When the (30-34) surface of hP16-WB3 (space group P63/mmc) is calculated with r2SCAN, the surface energy σ is 3.15 J m-2.
We ran r2SCAN on the (0001) face of PdMgTeO6 (space group P-31c) and found that its surface energy σ is 0.71 J m-2.
We ran r2SCAN on the (301) face of BiMg2VO6 (bismuth magnesium vanadium oxide) (space group Pnma) and found that its surface energy σ is 0.79 J m-2.
We ran r2SCAN on the (131) face of CuTbBaSeS2 (space group Cmcm) and found that its surface energy σ is 0.64 J m-2.
We ran r²SCAN+rVV10 on the (101) face of CrSc22GdTe12Se24 (space group Pmm2) and found that its surface energy σ is 0.59 J m-2.
We ran r2SCAN on the (01-18) surface of CaSe (space group R-3m) and found that its surface energy σ is 0.63 J m-2.
We ran r2SCAN on the (11-20) face of WZ AlAs and found that its surface energy σ is 0.77 J m-2.
We ran r²SCAN+rVV10 on the (10-14) surface of Na6Bi2O (space group R-3) and found that its surface energy σ is 0.37 J m-2.
When the (0001) face of intermetallic YCu3Au2 (space group R3m) is calculated with r2SCAN, the surface energy σ is 1.31 J m-2.
When the (10-15) face of Ta7B2C6 (space group P-3m1) is calculated with r2SCAN, the surface energy σ is 1.70 J m-2.
When the (101) face of intermetallic TiWFe4Al2 (space group I41/amd) (spin-unpolarized) is calculated with r2SCAN (remark: may be polar), the surface energy σ is 3.46 J m-2.
When the (20-21) face of intermetallic ScPd3 (space group P63/mmc) is calculated with r2SCAN, the surface energy σ is 1.69 J m-2.
We ran r2SCAN on the (113) face of Ti6C2O (space group P42/mnm) and found that its surface energy σ is 2.50 J m-2.
We ran r2SCAN on the (100) surface of La3Al2B3O12 (space group Ia-3d) and found that its surface energy σ is 0.14 J m-2.
We ran r²SCAN+rVV10 on the (221) face of LiVO4H2 (space group P1) and found that its surface energy σ is 0.39 J m-2.
We ran r2SCAN on the (041) surface of SmNi4Si (space group Cmmm) (no spin) and found that its surface energy σ is 1.89 J m-2.
We ran r²SCAN+rVV10 on the (20-1) face of PaOI3 (space group C2/m) and found that its surface energy σ is 0.10 J m-2.
When the (0001) face of NaV3N4 (sodium vanadium nitride) (space group P-3m1) is calculated with r2SCAN, the surface energy σ is 1.17 J m-2.
When the (130) face of intermetallic ScRh5Al7 (space group Imm2) is calculated with PBEsol, the surface energy σ is 1.73 J m-2.
When the (001) face of intermetallic MgPt4Ga (space group I4/mmm) is calculated with r2SCAN, the surface energy σ is 1.35 J m-2.
We ran r2SCAN on the (100) surface of CaCu9In2 (space group P4/mbm) and found that its surface energy σ is 1.31 J m-2.
When the (100) face of SrLa2Ga2O7 (strontium lanthanum gallium oxide) (space group I4/mmm) is calculated with r2SCAN, the surface energy σ is 1.23 J m-2.
We ran r²SCAN+rVV10 on the (11-20) face of Al2Mg2Si6C7O3 (space group P-3m1) and found that its surface energy σ is 2.82 J m-2.
We ran r2SCAN on the (0001) face of Li3LaSb2 (lithium lanthanum antimonide) (space group P-3m1) (remark: may be polar) and found that its surface energy σ is 0.67 J m-2.